First-principles data

Rb4Au2O (space group C2/m) / HSE / atomic volume 35 Å³/atom
CdHg2Zn3Te6 (space group Cm), neutral Hg vacancy (site 2 of 2), 36-atom cell, from the pure elements / N12 (remark: doubtful: it includes the strain energy of another functional's geometry) / formation energy 1.8 eV